| formula | space group | functional | remark | computed band gap [eV] |
|---|---|---|---|---|
| cobalt dioxide (CoO2) | Pnma | HSE06 | - | 1.66 |
| Sm2Mo4O15 | P-1 | HSE06 | 4f levels left out | 3.86 |
| C22H24Er2O16 | P-1 | HSE06 | 4f levels left out | 4.52 |
| Ba7Hf(BO3)6 | R-3 | HSE06 | - | 6.00 |
| URa2K3O6 | C2/m | HSE06 | - | 3.06 |
| PdLa4O7 | C2/m | GW (G0W0 from r2SCAN) | - | 2.11 |
| Tl5Se2Cl | P4/ncc | HSE06 | - | 0.71 |
| ordered GeSe0.875S0.125 | P-1 | HSE06 | - | 1.41 |
| TlCaCeBr6 | P-31c | r2SCAN+U | - | 2.13 |
| VFeMgO4 | P41 | HSE06 | - | 1.96 |
| SnRhRuTi | F-43m | r2SCAN | - | 0.00 |
| MnCaO2Br | C2/m | HSE06 | - | 2.82 |
| C23H19N3S2 | C2 | r2SCAN+rVV10 | - | 2.65 |
| Co5P8O28 | P-1 | r2SCAN+U | - | 0.09 |
| Sn6Fe6Y | Immm | r2SCAN | - | 0.00 |
| CrLiFr2Cl6 | P-3m1 | HSE06 | - | 4.26 |